formula	case	method	remark	electron affinity [eV]
Sn3TeSeS4	sheet	r²SCAN	doubtful	5.03